Simulation summary

Q: What does HSE06 hybrid DFT give for a (110) slab of BeGeN2 (around 7 Å in thickness, indices relative to the ordered structure's axes, outermost Be exchanged for Ca)?
A: The calculated E_gap is 1.99 eV.

Task: estimate the N12 result for a Mg_S center (site 1 of 3) in Cu2C3S3 (#2) (sublattice concentration 1/12) (remark: doubtful: it includes the strain energy of another functional's geometry).
Answer: ΔE_sub 0.98 eV